InGaZnO$_{4}$ (amorphous, low density, 5.53 g/cm³), O atom (bonded to 1 In, 1 Ga and 1 Zn; 3.86 Å from the defect) at interstitial H (charge -1; as a hydroxyl; nearest metals Zn at 2.3 Å, Zn at 2.4 Å, Ga at 3.0 Å, In at 3.0 Å and Zn at 3.0 Å) | r²SCAN (remark: not checked against measurements; a learned potential made the glass; metals trap two of the electrons, and in HSE06 such forms are almost never as stable as charge +1; includes a lasting rearrangement of the glass; without the cell's charged background, about 0.2 eV higher per unit of positive charge; with the core hole its sign may differ) | initial-state O 1s binding-energy shift (relative to its element's mean in the defect-free film) -0.12 eV | initial-state O 1s binding-energy shift (relative to the same atom without the defect) -0.32 eV